Compound, Space group, Case, Theory, Remark, Result
Hf3ZrSi8, Cm, -, PET-OMAD-S (machine-learned potential), -, aggregate shear-wave velocity VS 3.525 km s⁻¹; θD from the mean sound velocity 460.5 K
Zr2VTe4(110) surface, "C2/m, No. 12", 11.2 Å film, DFT (r2SCAN), -, magnetic moment 0.36 μB/atom
GdZnAsO, P4/nmm, "neutral As-on-Gd antisite, 32-atom cell, from the pure elements", SevenNet-0 (machine-learned potential), -, ΔEf 6.17 eV
CdGe2O5, "P-1, No. 2", -, MACE-MPA-0 (machine-learned potential), doubtful, E_form -1.67 eV per atom
Rb2NaMnO4, P21/m, "(010) surface, 14.9 Å film", r²SCAN+rVV10, -, magnetic moment 0.25 μB/atom
Rh3Ga2Al2, R-3m, "(0001) surface, 13.5 Å film", DFT (r2SCAN), -, surface formation energy 1.27 J m-2
MoPt3(110) surface, "Pmmm, No. 47", 6.8 Å film, hybrid DFT (HSE06), -, computed bandgap 0.00 eV
W4SiSe7, P-6m2, close pair, hybrid DFT (HSE06), doubtful: it includes the strain energy of another functional's geometry, pair association energy (negative favors association) -0.748 eV